Calculated properties

At the LDA on r²SCAN+rVV10 geometries level, a shorted FeCAP made of (001)-oriented Pca21 ZrO2 and W(110) electrodes (8-cation-plane slab, tungsten in the bcc structure strained in plane to fit the ferroelectric, abrupt interfaces, no domain walls, polarization taken relative to the cubic CaF2-type phase) (remark: not checked against measurements) shows an out-of-plane electric field in the film (negative when opposite to the polarization) of 1.8 MV/cm. At the RPBE on r²SCAN+rVV10 geometries level, a shorted capacitor of wurtzite Al0.67Sc0.33N (0001) on Pt(111) and under Pd(111) (8 cation planes thick, ordered alloy with zigzag chains of the rarer cation, fcc Pt and fcc Pd strained to fit the film, abrupt single-domain model, polarized away from the top interface) (remark: not checked against measurements) shows an out-of-plane electric field in the film (negative when opposite to the polarization) of 0.5 MV/cm. According to PBEsol on r²SCAN+rVV10 geometries, a wurtzite Al0.67Sc0.33N(0001) thin-film capacitor with its top and bottom Mo(110) electrodes shorted together (8 cation planes thick, ordered alloy with zigzag chains of the rarer cation, bcc Mo strained to fit the film, single domain, with Ti in place of the metal of the electrode's first plane at its top interface, polarized away from the top interface) (remark: not checked against measurements) has an out-of-plane electric field in the film (negative when opposite to the polarization) of 4.9 MV/cm. According to RPBE on r²SCAN+rVV10 geometries, a short-circuited Pt(001)/BaTiO3(001)/Pt(001) capacitor with a tetragonal P4mm film (BaO-terminated film, 17 cation planes, fcc Pt electrodes clamped to the film lattice, abrupt monodomain model, top interface with a full layer of Sr on the outermost cation sites, polarization pointing into the top interface) (remark: not checked against measurements) has an out-of-plane electric field in the film (negative when opposite to the polarization) of -0.4 MV/cm. According to LDA on r²SCAN+rVV10 geometries, a shorted FeCAP made of (001)-oriented Pca21 HfO2 and W(110) electrodes (8 cation planes thick, bcc W strained to fit the film, abrupt single-domain model, polarization counted from cubic fluorite, with 1/2 N added for each outermost cation at its top interface, polarized away from the top interface) (remark: not checked against measurements) has an out-of-plane electric field in the film (negative when opposite to the polarization) of 2.1 MV/cm. At the LDA on r²SCAN+rVV10 geometries level, a tetragonal-phase (P4mm) PbTiO3 (001) capacitor with a SrO-ended SrRuO3(001) lower electrode and a SrO-ended SrMoO3(001) upper electrode, shorted (17 cation planes thick, ending in TiO2, cubic perovskite SrRuO3 and cubic perovskite SrMoO3 strained to fit the film, abrupt single-domain model, polarized away from the top interface, reached by spontaneous reversal from the opposite polarity) (remark: not checked against measurements; carriers spilled into the film in r2SCAN+rVV10, so barriers and fields reflect a pinned band edge, not the interface) shows an out-of-plane electric field in the film (negative when opposite to the polarization) of -2.6 MV/cm. At the RPBE on r²SCAN+rVV10 geometries level, a wurtzite-type ZnO(0001) capacitor with N-terminated TiN(111) electrodes at zero bias (film: 8 cation layers, single domain, electrodes: rock-salt TiN strained to film) (remark: not checked against measurements; an electrode reconstructed; an interface reacted; a band edge may be pinned at the Fermi level) shows an out-of-plane electric field in the film (negative when opposite to the polarization) of -1.7 MV/cm. According to RPBE on r²SCAN+rVV10 geometries, an orthorhombic (Pca2_1) Hf0.5Zr0.5O2(001) ferroelectric capacitor with Ti-terminated TiN(111) electrodes at zero bias (N = 8 cation planes, ordered alloy, strained rock-salt TiN fitted to the film, atomically sharp single-domain model, polarization referenced to cubic fluorite, Al replacing the electrode metal in the plane touching the top interface, polarization directed toward the top interface) (remark: not checked against measurements; the film became distorted at an interface) has an out-of-plane electric field in the film (negative when opposite to the polarization) of -3.7 MV/cm. According to LDA on r²SCAN+rVV10 geometries, an MFM capacitor at 0 V (ferroelectric: Pca21 Hf0.5Zr0.5O2 (111), both electrodes: Ir (111)) (6 cation planes thick, ordered alloy, fcc Ir strained to fit the film, abrupt single-domain model, polarization counted from cubic fluorite, with 1/2 O added for each outermost cation at its top interface, polarized away from the top interface) (remark: not checked against measurements) has an out-of-plane electric field in the film (negative when opposite to the polarization) of -3.6 MV/cm. According to LDA on r²SCAN+rVV10 geometries, a wurtzite-type Ga0.67Sc0.33N(0001) capacitor with V-terminated VN(111) electrodes at zero bias (8 cation planes across the film, ordered cation sublattice with zigzag chains of the minority species, film's in-plane lattice imposed on NaCl-type VN, no domain walls) (remark: not checked against measurements; an interface reacted; rough, as the potential in the film isn't linear) has an out-of-plane electric field in the film (negative when opposite to the polarization) of 0.1 MV/cm. At the LDA on r²SCAN+rVV10 geometries level, a shorted capacitor of wurtzite Zn0.67Mg0.33O (0001) between Ti-ended TiC(111) electrodes (8 cation planes thick, ordered alloy with zigzag chains of the rarer cation, rock-salt TiC strained to fit the film, single domain) (remark: not checked against measurements; the electrode is strained by up to 6.1%; an interface reacted; carriers spilled into the film in r2SCAN+rVV10, so barriers and fields reflect a pinned band edge, not the interface) shows an out-of-plane electric field in the film (negative when opposite to the polarization) of 5.5 MV/cm. At the LDA on r²SCAN+rVV10 geometries level, a shorted FeCAP made of (111)-oriented Pca21 Hf0.5Zr0.5O2 and Ru(0001) electrodes (6 cation planes thick, ordered alloy, hcp Ru strained to fit the film, abrupt single-domain model, polarization counted from cubic fluorite, with Mg in place of all the outermost cations and 1 O removed for each outermost cation at its top interface, polarized toward the top interface) (remark: not checked against measurements) shows an out-of-plane electric field in the film (negative when opposite to the polarization) of 3.5 MV/cm. According to RPBE on r²SCAN+rVV10 geometries, a shorted FeCAP made of (001)-oriented Pca21 Hf0.5Zr0.5O2 and W(110) electrodes (8 cation planes thick, ordered alloy, bcc W strained to fit the film, abrupt single-domain model, polarization counted from cubic fluorite, with Zr in place of all the outermost cations at its top interface, polarized away from the top interface) (remark: not checked against measurements) has an out-of-plane electric field in the film (negative when opposite to the polarization) of 2.4 MV/cm. According to PBEsol on r²SCAN+rVV10 geometries, a shorted capacitor of wurtzite Al0.67Sc0.33N (0001) between Ti-ended TiN(111) electrodes (8 cation planes thick, ordered alloy with zigzag chains of the rarer cation, rock-salt TiN strained to fit the film, abrupt single-domain model, with 1/3 H added for each outermost cation at its top interface, polarized away from the top interface) (remark: not checked against measurements; the electrode is strained by up to 5.6%) has an out-of-plane electric field in the film (negative when opposite to the polarization) of 5.3 MV/cm. At the PBEsol on r²SCAN+rVV10 geometries level, a wurtzite-type Al0.86B0.14N(0001) capacitor with Si-terminated NiSi2(111) electrodes at zero bias (film 8 cation layers thick, zigzag-chain ordering of the rarer cation, CaF2-type NiSi2 coherently strained to the film, abrupt monodomain model) (remark: not checked against measurements; the electrode is strained by up to 5.8%; an electrode reconstructed) shows an out-of-plane electric field in the film (negative when opposite to the polarization) of 3.6 MV/cm. At the r²SCAN+rVV10 level, a shorted Al0.86B0.14N thin-film capacitor (wurtzite structure, (0001) orientation) with WN(0001) electrodes terminated by tungsten (film 8 cation planes thick, ordered alloy with zigzag chains of the rarer cation, NiAs-type WN electrodes strained to fit it, single polarization domain) (remark: not checked against measurements; the electrode is strained by up to 5.5%; an interface reacted) shows an out-of-plane electric field in the film (negative when opposite to the polarization) of 1.7 MV/cm.